First-principles data

Q: What does r²SCAN give for ZrCrRuAl (F-43m)?
A: The site-projected magnetic moment of Zr is -0.13 Bohr magnetons, the site-projected magnetic moment of Cr is 3.11 Bohr magnetons and the site-projected magnetic moment of Al is -0.06 Bohr magnetons.

Task: estimate the r²SCAN result for MgIn$_4$Sn$_5$ (P4/mmm).
Answer: calculated band gap with SOC 0.00 eV

Task: estimate the r2SCAN+rVV10 result for In$_5$P$_3$S$_3$ (Pmm2).
Answer: average In Bader charge 1.11 e, average P Bader charge -0.96 e and average S Bader charge -0.89 e

Task: estimate the r2SCAN+U result for CsMoP$_2$O$_7$ (P2$_1$/c).
Answer: m$_e$* 5.70 mₑ

Q: What does r2SCAN + SOC give for C20H26N10O14 (P-1)?
A: The r2SCAN band gap with spin-orbit coupling is 2.19 eV.

Q: What does r2SCAN+rVV10 shifted to the HSE06 gap give for C$_{12}$H$_8$F$_2$OS (P$\bar{1}$)?
A: The real part of the refractive index at 589 nm with the electric field 9° off the a axis is 1.58, the refractive index n for 589 nm light polarised at 26° to the c axis is 1.99 and the n(589 nm) at 47° from the b axis is 2.16.

Task: estimate the r²SCAN result for MgPdTe (F$\bar{4}$3m).
Answer: imaginary dielectric function ε$_2$ (interband only) at 0.5 eV 10, imaginary dielectric function ε$_2$ (interband only) at 0.75 eV 7.3, imaginary dielectric function ε$_2$ (interband only) at 1 eV 5.9, imaginary dielectric function ε$_2$ (interband only) at 1.25 eV 5.9, imaginary dielectric function ε$_2$ (interband only) at 1.5 eV 6.1 and imaginary dielectric function ε$_2$ (interband only) at 2 eV 6.2

Task: estimate the r²SCAN result for BaNd$_2$FeS$_5$ (I4/mcm).
Answer: V/N 23.3 Å³ per atom

Q: What does r²SCAN give for Sc$_2$Ni (Pnma)?
A: The Sc 3d projected DOS at the Fermi level (states/eV per Sc atom) is 1.05 and the Ni 3d projected DOS at the Fermi level (states/eV per Ni atom) is 0.31.

Q: What does r²SCAN give for Sr$_2$YScS$_4$ (P2/m)?
A: The L* is 43, the a* is 31, the CIELAB b* is 26 and the CIELAB chroma is 40.

Q: What does r2SCAN+rVV10 give for RbAg$_2$IBr$_2$ (P2$_1$/m)?
A: The slope of E$_g$ versus pressure is -56.0 meV/GPa, the calculated volume deformation potential of the band gap a$_V$ is 0.76 eV, the calculated dE_g^dir/d ln V is 0.76 eV and the bulk modulus B is 13.6 GPa.

Task: estimate the r2SCAN+rVV10 result for Ag$_6$BiBr$_{12}$ (R$\bar{3}$).
Answer: principal EFG component V$_{zz}$ at the Ag site 3.44 ×10²¹ V/m², η$_Q$(Ag) 0.63, principal EFG component V$_{zz}$ at the Bi site 3.15 ×10²¹ V/m², η$_Q$(Bi) 0.00, size of the Bi NMR quadrupolar coupling C$_Q$ 32.1 MHz and highest ν$_{NQR}$(Bi) 5.36 MHz

Q: What does r²SCAN give for V6MoGe (Cmmm)?
A: The d$_{NN}$(V–Mo) is 2.55 Å, the nearest-neighbour V–V distance is 2.58 Å and the d$_{NN}$(V–Ge) is 2.61 Å.

Q: What does r²SCAN give for Ag5SnSe6 (C2/m)?
A: The 4d-projected electron count per Ag site in the occupied bands is 9.7, the centre of gravity of the occupied Ag 4d states with respect to the Fermi energy is -4.02 eV, the 5s-projected electron count per Sn site in the occupied bands is 1.3, the centre of gravity of the occupied Sn 5s states with respect to the Fermi energy is -7.75 eV, the 5p-projected electron count per Sn site in the occupied bands is 2.0 and the 4p-projected electron count per Se site in the occupied bands is 4.7.

Task: estimate the r²SCAN result for BaSrGa2 (Amm2).
Answer: nearest-neighbour Ga–Ga distance 2.60 Å, d$_{NN}$(Sr–Ga) 3.37 Å and d$_{NN}$(Ba–Ga) 3.51 Å

Q: What does r2SCAN+rVV10 give for As$_2$Se$_2$S (R$\bar{3}$m)?
A: The hole effective mass in the ab plane is 0.42 mₑ and the hole effective mass along c is 0.41 mₑ.

Task: estimate the r²SCAN result for Ni$_3$Ga$_2$S$_2$ (R$\bar{3}$m).
Answer: absorption cross section per unit volume of a small sphere in water from 400 to 700 nm 15 μm²/μm³ and absorption cross section per unit volume of a small sphere in water from 700 to 1350 nm 8.0 μm²/μm³

Task: estimate the r²SCAN result for Sc$_5$P$_2$ (P$\bar{1}$).
Answer: d$_{NN}$(Sc–P) 2.63 Å

Task: estimate the r2SCAN+rVV10 result for RbTlTeCl6 (P-31c).
Answer: calculated minimum vertical band gap in the presence of SOC 2.03 eV

Task: estimate the r²SCAN result for NaCuTe (P4/nmm).
Answer: m$_e$* 0.15 mₑ

Task: estimate the r²SCAN result for Ba3Sr6Mg (P21/m).
Answer: Ba 5d projected DOS at the Fermi level (states/eV per Ba atom) 0.63 and Sr 4d projected DOS at the Fermi level (states/eV per Sr atom) 0.59

Task: estimate the r²SCAN result for LaRh2P (Cmcm) (remark: metallic, and in good metals electrons carry most of the heat).
Answer: bulk-to-shear modulus ratio 2.56, longitudinal speed of sound 5.04 km s⁻¹, transverse elastic wave velocity v$_t$ 2.56 km s⁻¹, average sound velocity 2.86 km s⁻¹, Debye temperature 324 K and minimum lattice thermal conductivity κ$_{min}$ 0.81 W/m·K

Q: What does r2SCAN+rVV10 give for AlTeBr (C2/m)?
A: The principal EFG component V$_{zz}$ at the Al site is -1.43 ×10²¹ V/m², the η$_Q$(Al) is 0.00, the size of the Al NMR quadrupolar coupling C$_Q$ is 5.06 MHz, the highest ν$_{NQR}$(Al) is 1.52 MHz, the principal EFG component V$_{zz}$ at the Te site is 8.43 ×10²¹ V/m² and the η$_Q$(Te) is 0.67.

Task: estimate the r2SCAN+rVV10 result for C$_7$HClKNO$_4$ (P2$_1$/c).
Answer: 3p-projected electron count per K site in the occupied bands 6.0, band center ε_3p − E$_{VBM}$ of occupied K states -11.58 eV, 2p-projected electron count per C site in the occupied bands 2.3, band center ε_2p − E$_{VBM}$ of occupied C states -5.68 eV, 2p-projected electron count per O site in the occupied bands 4.6 and band center ε_2p − E$_{VBM}$ of occupied O states -3.96 eV